A neutral O vacancy in Ta2Te2O11 (P-1) was studied in r2SCAN, where its change in net magnetic moment per vacancy equals 0.00 Bohr magnetons.
intermetallic Hf2Ti (P-6m2, No. 187) was studied in r2SCAN, where its volume per atom equals 20.5 Å³ per atom.